Q: What does PET-MAD-S 1.6 (machine-learned potential) give for the point defect N(C) (site 1 of 2) in Zr5Al2C3 [#166] (substituted fraction x = 1/9)?
A: The substitution energy E_sub is -2.05 eV.

Task: estimate the DFT (PBEsol) result for O substituting for N (site 3 of 3) in Sc5InN6 [P-3m1] (1 in 18).
Answer: substitution energy E_sub -2.92 eV